{"compound": "tetragonal Ge4La3N11Ti2", "space_group": "P4_2bc", "system": "(110) slab", "method": "r²SCAN", "E_vac − E_VBM [eV]": 3.45}
{"compound": "monoclinic N6NdPrW2", "space_group": "Pc", "system": "(010) slab", "method": "r²SCAN", "remark": "4f levels left out", "E_vac − E_VBM [eV]": 5.37}